Computed values

[PBEsol] Ga4PAsSb2 in Cm: mean atomic volume = 24.7 Å³ per atom
[PBEsol] trigonal CoMg2 in P-3m1: DOS near EF (about ±0.2 eV) = 0.762 states/eV per atom, spin polarization near the Fermi level = -48.03 %, largest single-site spin moment (m_max) = 1.231 Bohr magnetons
[HSE06] rhombohedral Mn2SnTiO6 in R3: theoretical electronic band gap = 2.84 eV
[HSE06] α-PbO2-type MgH2: theoretical electronic band gap = 4.77 eV
[optB86b-vdW+U] orthorhombic TaSbO5 in Cmcm: theoretical lowest direct band-gap energy E_dir = 2.507 eV
[PBE] orthorhombic BaCu2SnSe4 in Ama2, (100)-plane biaxial strain: -0.8% (remark: doubtful): strain perpendicular to the (100) plane = 0.568 %
[r²SCAN] trigonal MgZn3O4 in P3m1, +3% (0001) biaxial strain, out-of-plane dimension fixed: directionally averaged hole effective mass (harmonic mean) = 0.925 m_0
[AM05] trigonal BeCdZnSe3 in P3m1: directionally averaged hole effective mass (harmonic mean) = 0.312 m_0
[PET-OMat-S (machine-learned potential)] monoclinic Pt3Ni3Ge2Si in Pm: compression modulus = 174 GPa
[rev-vdW-DF2] trigonal HgGeSb2Te5 in P3m1: a = 4.333 angstrom, cell parameter along the c axis = 16.74 angstrom, ρ = 7.046 g/cm3, mean nearest-neighbour distance = 3.027 angstrom
[PBEsol+D3(BJ)] monoclinic InGaAl2O6 in Cm, applied [001]–[010] shear of +2.25%: theoretical lowest direct band-gap energy E_dir = 2.168 eV
[PBEsol] La5Sn3 in P63/mcm, +3% biaxial strain in the (10-10) plane: mean atomic volume = 34.1 Å³ per atom
[PBEsol] tetragonal Ga2Al2PSb3 in P-4m2: electron band mass = 0.17 m_0
[PBE+D3(BJ)] WReS2Te2 in P-6m2: mean atomic volume = 20.8 Å³ per atom
[SevenNet-l3i5 (machine-learned potential)] cubic CsRbO in F-43m, (001)-plane biaxial strain: -1%: mean atomic volume = 28.9 Å³ per atom
[PET-MAD-S 1.6 (machine-learned potential)] hexagonal ScV2N2Cl in P-6m2: Voigt–Reuss–Hill shear modulus = 92.32 GPa, Hill-averaged Young's modulus = 230.4 GPa, C11 = 249.9 GPa, C12 = 22.65 GPa, C13 = 126.0 GPa, C33 = 468.8 GPa
[SevenNet-l3i5 (machine-learned potential)] BaCaMn2Bi4 in P4mm, -2% biaxial strain in the (100) plane (remark: not the ground state): strain energy per atom = 3.891 meV atom⁻¹, average in-plane stress (σxx + σyy)/2 (tensile > 0) = -1.075 GPa
[PBE] orthorhombic Pt4GeSi3 in Cmc21, (001)-plane biaxial strain: +1%: DOS near EF (about ±0.4 eV) = 0.272 states/eV per atom, strain energy per atom = 2.451 meV atom⁻¹, average in-plane stress (σxx + σyy)/2 (tensile > 0) = 2.412 GPa
[LDA] tetragonal AgLiMnS2 in I-4m2 (remark: not the ground state): mean atomic volume = 15.8 Å³ per atom
[PBE] orthorhombic Y11Ni4In9 in Cmmm: mean atomic volume = 23.9 Å³ per atom
[rev-vdW-DF2] trigonal W2V2SeTe7 in P3m1: DOS near EF (about ±0.4 eV) = 0.340 states/eV per atom, spin polarization near the Fermi level = -16.80 %, largest single-site spin moment (m_max) = 0.834 Bohr magnetons
[PET-OMat-S (machine-learned potential)] CoNiO4, atomically thin sheet, uniaxially strained by +2% along a shortest lattice vector: strain energy per atom = 3.798 meV atom⁻¹, uniaxial stress as force per unit width (positive for tension) = 2.624 N/m
[PET-OMAD-S (machine-learned potential)] rhombohedral Ru4GeSi3 in R3, +2% (0001) biaxial strain, out-of-plane dimension fixed: strain energy per atom = 14.40 meV atom⁻¹, average in-plane stress (σxx + σyy)/2 (tensile > 0) = 8.385 GPa
[LDA] Ga4AlAs5 in I-4m2: longitudinal wave velocity of the polycrystalline aggregate = 5.134 km/s, aggregate shear-wave velocity VS = 2.984 km/s, Debye temperature from elastic constants = 350.6 K
[PBEsol+U] orthorhombic ZnCoF4 in Cmmm: magnetic moment per atom = 0.50 μB per atom
[TPSS] monoclinic InNbO4 in P2/c: theoretical electronic band gap = 3.37 eV
[PBEsol] Mg2CdZnSe4 in P4/mmm, -0.75% biaxial strain in the (110) plane: strain energy per atom = 0.938 meV atom⁻¹, average in-plane stress (σxx + σyy)/2 (tensile > 0) = -1.012 GPa
[SevenNet-0 (machine-learned potential)] orthorhombic CuZnF4 in Cmmm: minimum optical phonon frequency ω_min at the Γ point (imaginary modes negative) = -52.92 cm^-1
[SevenNet-l3i5+D3(BJ) (machine-learned potential)] Sc4AlN5 in R-3m: Voigt–Reuss–Hill shear modulus = 127.4 GPa, Hill-averaged Young's modulus = 318.5 GPa, C11 = 386.3 GPa, C12 = 141.9 GPa, C13 = 105.7 GPa, C33 = 431.9 GPa
[r²SCAN] monoclinic PtCo3Ge2Si2 in Pm, uniaxial [001] strain of +1%: DOS near EF (about ±0.2 eV) = 0.335 states/eV per atom, strain energy per atom = 0.758 meV atom⁻¹, longitudinal stress in uniaxial tension (+) or compression (−) = 2.098 GPa
[PBEsol] trigonal Hf2ZrSe3Te3 in P3m1, (0001)-plane biaxial strain: -0.5%: theoretical electronic band gap = 0.00 eV
[PBEsol] Mn2As in P4/nmm, -2.4% uniaxial strain along [110]: a = 3.506 angstrom, cell parameter along the c axis = 6.301 angstrom, ρ = 7.928 g/cm3, mean nearest-neighbour distance = 2.402 angstrom, minimum distance from Mn to its nearest neighbors = 2.396 angstrom, maximum distance from Mn to its first-shell neighbors = 3.094 angstrom; vs measured: unstrained Mn2As (Cu2Sb type, P4/nmm): a = 3.769, c = 6.278 Å